Simulation summary

Within r²SCAN, a regular Hf atom (as a self-trapping site) near the interface of La-doped HfO2/SiO2 on Si(001) (0.7 Å into the amorphous HfO2 from interface 2, the first interface of SiO2 with HfO2, at a site bonded to 5 O, Fermi level at the VBM of Si) (remark: one site in one model; not checked against measurements) is found to have a charge-state 0 formation energy measured from the as-built neutral site of 0.00 eV.